PBEsol ΔSCF on r2SCAN+rVV10 geometries run on (111)-oriented CoSi2 with a bare surface ending in the atomic planes Si, Co, Si, F atom (in C4F5; bonded to C; one of 5 alike) of reacted hexafluorobutadiene (split into C4F5 (on Co and Si) and F (on Si)), coverage 0.91 per nm² (remark: its lab check passed, but had no case like this; other products may be lower) finished: F 1s BE (vs. E_F, one-point calibration to experiment) = 685.40 eV
r2SCAN-D4/SMD//B3LYP-D4 run on the aqueous cleavage of the Si-O bond of SiH3-OSiH3 (a cluster model of hydrogen silsesquioxane) by HF, 3 further explicit waters, etchant at 1 mol/L, associative path (remark: this method missed its lab check) finished: maximum Gibbs energy rise from the reactants or any minimum to a later transition state at 25 °C = 45.7 kJ mol⁻¹, log10 of the Eyring rate constant per bond (s⁻¹) at 25 °C and 1 M etchant = 4.8
scalar-relativistic r2SCAN run on an isolated pair of neutral H and Cu atoms, lowest electronic state found finished: ε_HOMO(R = 1.2 Å) = -5.69 eV
r2SCAN+rVV10 run on La-doped tetragonal (P42/nmc) Hf0.5Zr0.5O2 with La on 12.5% of cation sites and compensating vacancies on 3.12% of O sites, clamped to the polar phase's (001) plane at 0% biaxial strain, in its own lowest orientation, one quasi-random Hf14Zr14La4O62 cell (remark: this method missed its lab check; the tetragonal cell is distorted, and is tetragonal only on average) finished: mean static relative permittivity at constant strain = 29.3, clamped out-of-plane static dielectric constant with the c axis lying in the film plane = 30.1, smallest eigenvalue of the static ε_r tensor at zero strain change = 27.1, intermediate principal clamped static permittivity ε^S = 30.2, maximum principal value of the clamped static dielectric tensor (constant strain) = 30.6
DD-r2SCAN run on diamond-cubic Ge, pair made of a substitutional Si atom and a substitutional N atom, net spin 1 μB at charge 0 and 0 μB at charge -1 (remark: such values missed their lab check) finished: relaxation energy in charge state 0, from the equilibrium geometry of charge state -1 = 0.29 eV, HR factor, q = 0, starting at the q = -1 geometry = 19, effective vibrational quantum ħΩ at charge 0 along the generalized coordinate Q between charge states 0 and -1 = 15 meV, relaxation energy in charge state -1, from the equilibrium geometry of charge state 0 = 0.27 eV, HR factor, q = -1, starting at the q = 0 geometry = 18, effective vibrational quantum ħΩ at charge -1 along the generalized coordinate Q between charge states 0 and -1 = 15 meV
PBEsol ΔSCF on r2SCAN+rVV10 geometries run on bare (110)-oriented tungsten surface, C atom (bonded to 2 O and C, and to W of the surface) of intact adsorbed acetic acid, coverage 0.88 per nm² (remark: its lab check passed, but had no case like this; at best metastable, as a reacted form is lower) finished: C 1s BE (vs. E_F, one-point calibration to experiment) = 286.65 eV
optB88-vdW on rev-vdW-DF2 geometries run on bare (0001)-oriented cobalt surface, ordered monolayer of the thiol C11H24OS (R-SH → RS* + ½ H2, R = 11-hydroxyundecyl), 5.44 molecules per nm², 2 per cell (remark: not checked against measurements) finished: energy change per molecule on reaction of the gas with the uncoated surface (negative if energy is released) = -3.01 eV
HSE06 ΔSCF on r2SCAN+rVV10 geometries run on pristine (0001) facet of β-phase Si3N4, surface N atom (bonded to 3 Si; level with the surface's top heavy atom; one of 3 alike) (remark: its lab check passed, but had no case like this; the surface is metastable, as it has a lower form) finished: N 1s BE (vs. E_vac, one-point calibration to experiment) = 404.22 eV, N 1s BE shift from the substrate signal = 1.56 eV